- indium gallium oxide (amorphous, 1 In per 5 Ga), O atom (bonded to 1 In and 2 Ga; 2.46 Å from the defect) at an O vacancy holding two H (charge +2; as one H on metal and a hydroxyl; the missing O was bonded to 1 In and 3 Ga; nearest metals Ga at 1.9 Å, Ga at 2.2 Å, Ga at 2.3 Å, In at 2.5 Å and Ga at 3.6 Å): r²SCAN (remark: not checked against measurements; a learned potential made the glass; without the cell's charged background, about 0.2 eV higher per unit of positive charge; with the core hole its sign may differ) initial-state O 1s core-level binding energy shift relative to the O average in the defect-free film 0.75 eV, initial-state contribution to the O 1s binding energy shift, referenced to the same atom with no defect present 0.51 eV
- dissociation of cyclo[CH2CH2CH2CH2CH2]* into cyclo[CH2CH2CH2CH2CH]* and H* on the Si-terminated PtSi(011) surface (axes b < a < c): rev-vdW-DF2 (remark: this method missed its lab check) barrier height from the adsorbed reactant to the transition state 1.11 eV, energy of the activated complex relative to the reactant in the gas phase 0.68 eV
- m-ZrO2(010) with TiN(001) top and bottom electrodes and 5.5 additional O atoms per nm², Zr atom (bonded to 6 O at 2.00 to 2.46 Å and 1 Cl at 2.47 Å; bonded to the added Cl; 3.4 Å into the monoclinic ZrO2(010) from the electrode's outer plane) at Cl on O's site (2.1 Å into the monoclinic ZrO2(010) from the electrode's outer plane) in a stack: r²SCAN (remark: one small model of the interface) Zr Bader charge (ground state) 2.63 e, electron gain Δn at the core-hole site (bands within ~1 eV of EF) 0.55
- a-InGaZnO4 (low density, 5.24 g/cc), Zn atom (bonded to 3 O; to 4 O without the defect; 2.99 Å from the defect) at interstitial H (charge -1; as a hydroxyl; nearest metals Ga at 2.4 Å, Zn at 2.5 Å, Ga at 2.6 Å, Zn at 2.6 Å and Zn at 3.0 Å): LAK on r2SCAN geometries (remark: such values missed their lab check; a learned potential made the glass; metals trap two of the electrons, and in HSE06 such forms are almost never as stable as charge +1; includes a lasting rearrangement of the glass) zinc-67 quadrupolar coupling C_Q -13.0 MHz
- alpha-aluminium oxide (space group R-3c, #167), V(Al)-H(i) pair, charge -1, spin 1/2, about C1 symmetry, nucleus: Al with 6 O at 1.85 to 1.97 Å, 3.99 Å from the atom with the most spin: DD-PBE0 on HSE06 geometries (remark: the isotropic part lacks core polarization) ²⁷Al isotropic hyperfine coupling constant 4.72 MHz, ²⁷Al dipolar hyperfine coupling b (A∥ = a_iso + 2b) 1.78 MHz
- the aqueous cleavage of the Si-O bond of Si(OH)-O at a corner of the cube Si8O12, whose other corners bear H (a cluster model of SiO2) by HF, 3 further explicit waters, etchant at 1 mol/L, associative path: LC-ωPBE-D3(BJ)/SMD//B3LYP-D4 (remark: this method missed its lab check) free energy of the pre-reaction complex with respect to the isolated reactants at 25 °C 18.4 kJ/mol, free energy ΔG of the reaction intermediate referenced to infinitely separated reactants (adduct, 25 °C) 24.4 kJ/mol, free energy of the second transition state (Si–O bond breaking and hydrogen transfer) with respect to the isolated reactants at 25 °C 62.0 kJ/mol, free energy of the product complex with respect to the isolated reactants at 25 °C 16.4 kJ/mol
- monoclinic zirconium oxide (space group P21/c, #14), As(Zr) center, charge 0, spin 1/2, about C1 symmetry, nucleus: O with 3 Zr at 2.10 to 2.18 Å, 2.62 Å from the atom with the most spin: DD-PBE0 on HSE06 geometries (remark: this charge is never the stable one) ¹⁷O isotropic hyperfine coupling constant -40.5 MHz, ¹⁷O anisotropic hfi parameter (A∥ − a)/2 -12.9 MHz, ¹⁷O quadrupole coupling constant -0.79 MHz, N↑ − N↓ in the atom's Voronoi cell 0.085 electrons
- an O vacancy near the interface of SiO2 on Si3N4, 4.1 Å into the amorphous SiO2 from interface 2, at a site bonded to 2 Si: HSE06 (remark: one site in one model; a metastable level; this method missed its lab check; includes rebonding) Franck–Condon (vertical) transition level from charge +1 to 0, above Ev of a-Si3N4 4.20 eV, E_relax after vertical transition (+1 → 0) 2.22 eV, configuration coordinate displacement ΔQ for the +1/0 transition 15.4 amu^½ Å